DFT results

crystal; symmetry; case; functional; remark; result
Fe₃RuAl₁₂; Amm2; -; r2SCAN; -; energy of formation -0.29 eV per atom
Y₄Ag₃Ga; R-3m; neutral V_Y (next to 7 Ag and 1 Ga), 32-atom cell, from the pure elements; rMS-RPBEl; doubtful: it includes the strain energy of another functional's geometry; defect formation energy 2.14 eV
Ca4Cu2S5O; C2/m; -; MACE-MPA-0 (machine-learned potential); doubtful: the cell and its end members may not have kept one structure; energy of mixing from Ca2CuO3 and Ca2CuS3 in the Immm structure 9.457 meV/atom
RhClI₂; -; Se_I in a sheet, 1 in 16; PET-OMat-S (machine-learned potential); -; substitution energy 0.56 eV
Ti₈Nb; I4/mmm; -; PET-OMAD-S (machine-learned potential); doubtful: it relaxed to a cell whose proportions differ from the given one's by over 8%; volume 16.7 Å³ per atom
La₂Rh; R-3m; (11-20) slab, 4.2 Å film; r2SCAN; -; "mean distance to the nearest neighbour 2.657 Å; distance between the film's outermost nuclei 1.965 Å; shortest distance between two atoms 2.657 Å"
MgPdAuZn; F-43m; (110) surface, 6.6 Å film; rMS-RPBEl; doubtful: it includes the strain energy of another functional's geometry; surface energy 0.98 J/m²
TiNbMnRu; P4mm; (110) slab, 10.7 Å film; HSE06; doubtful: it includes the strain energy of another functional's geometry; surface energy 3.15 J/m²
MgY₂F₈; C2/m; (110) slab, 11.0 Å film; rVV10; doubtful: it includes the strain energy of another functional's geometry; surface energy 1.24 J/m²
AgHg₂AlS₄; Ama2; -; PBEsol; doubtful: the gap is so narrow that the bands may be inverted; mean electron mass 0.09 electron masses
Ni3Bi2Se2; I213; P substituting for Se, 1 in 8; SevenNet-l3i5 (machine-learned potential); -; substitution energy -0.19 eV
Fe₂CoPt₃Ni₂; Pmmm; -; r2SCAN; -; "density of states within about 0.4 eV of the Fermi level 0.452 states/eV per atom; spin polarisation near the Fermi level -42.22 %; largest spin moment on one atom 3.367 μB"